Calculated properties

Formula	Space group	System	Functional	Result
Bi2TiAlO6	Amm2	+2% uniaxial strain along [010]	DFT-LDA	theoretical band gap 0.00 eV
LiCuO₂	C2/m	at 10 GPa	DFT (PBEsol)	longest distance from Li to its first shell of neighbours 2.039 Å; change in volume -9.896 %
CoCuAl₅	Cm	-0.5% biaxial strain in the (010) plane	DFT-LDA	theoretical band gap 0.00 eV
In2GaAlN4	P3m1	+1.6% biaxial strain in the (0001) plane	DFT (PBEsol)	theoretical band gap 0.50 eV
hcp Pt	P63/mmc	+1.5% biaxial strain in the (0001) plane	DFT (PBEsol)	strain normal to the (0001) plane -1.640 %
PdNi₆AuIn₄	Pmm2	+0.8% biaxial strain in the (001) plane	SevenNet-0 (machine-learned potential)	energy relative to the unstrained cell 0.851 meV/atom; mean in-plane stress, positive in tension 1.025 GPa
SnSi₃O₈	C2	-	SevenNet-0 (machine-learned potential)	volume 16.5 Å³ per atom
CaMg₂As₂	P3̄m1	+1.6% biaxial strain in the (0001) plane	DFT (PBEsol)	lowest optical phonon at the zone centre (negative if imaginary) 108.0 cm⁻¹; mean electronic relative permittivity 9.256